Simulation summary

InGaZnO4 in a low-density amorphous state at 5.53 g/cm³, H atom (neighbours Zn at 1.73 Å (which has 4 O), Zn at 1.76 Å (3 O); nearest O at 2.38 and 2.59 Å) at interstitial H (charge 0; as H on metal; nearest metals Zn at 1.7 Å, Zn at 1.8 Å, Ga at 2.6 Å, Ga at 3.3 Å and Zn at 3.3 Å) / DFT (r2SCAN) (remark: a learned potential made the glass; this form is never the stable one in HSE06) / s-channel spin population in the atom's projector augmented-wave sphere 0.155 electrons